r²SCAN+rVV10 run on BaSi₂Se₅ in Pnma finished: total magnetic moment per atom = 0.00 μ_B/atom
r2SCAN run on Ge2(OH)3F in P31m finished: total magnetic moment per atom = 0.00 μ_B/atom